Calculated properties

Compound	Case	Theory	Remark	Result
m-zirconium oxide	Rh substituting for Zr, charge +1, spin 1, about C1 symmetry, nucleus: O with 1 Rh at 1.82 Å and 2 Zr at 2.37 to 2.43 Å, 1.82 Å from the atom with the most spin	r2SCAN on HSE06 geometries	in a test radical the isotropic part was over 25% off the all-electron value	¹⁷O A$_{iso}$ -28.8 MHz; anisotropic part b of the ¹⁷O hyperfine interaction (A∥ = a$_{iso}$ + 2b) -17.4 MHz
clean Co(0001) surface	Cl atom (bonded to 3 Co of the surface; one of 3 alike) of the adsorbed product of the step MoCl3* → MoCl2* + Cl* (earlier: MoCl5 dissociates at its bond to Cl, then the fragment gives Cl to the face), adsorbate coverage of 1.19 per nm²	r2SCAN ΔSCF on r2SCAN+rVV10 geometries	its lab check passed, but had no case like this; the product may have lower forms	BE(Cl 2p3/2) relative to the Fermi edge with single-line experimental calibration 198.59 eV
InGaZnO$_4$ (amorphous)	Zn atom (bonded to 5 O; 3.57 Å from the defect) at an O vacancy holding one H (charge -1; as H on metal; the missing O was bonded to 3 In and 1 Zn; nearest metals In at 2.1 Å, In at 2.1 Å, In at 2.4 Å, Zn at 2.4 Å and Zn at 3.0 Å)	r2SCAN	such values missed their lab check; a learned potential made the glass; it may ionize in a larger cell; metals trap two of the electrons, and in HSE06 such forms are almost never as stable as charge +1	C_Q (e²qQ/h) of ⁶⁷Zn 27.8 MHz; EFG asymmetry parameter η 0.74
As-substituted ZnTe (F-43m, 1.56% As occupancy on the Te site, 2.8×10²⁰ cm⁻³)	regular array of uncharged dopant atoms, r2SCAN+rVV10-optimized cell of the undoped host, spin-orbit effects omitted	LAK on r2SCAN geometries	the same calculation in HSE06 missed its lab check	calculated Δ(E$_C$ − E$_V$) of the pristine host with the same density p of jellium-compensated holes 0.001 eV; absorption-edge blueshift for the pristine host with as many holes and a uniform compensating background 0.193 eV; hole optical mass in the jellium-doped pure host at equal carrier density 0.518 mₑ; unscreened plasmon energy of the undoped host at matched hole density in a homogeneous neutralizing background 0.860 eV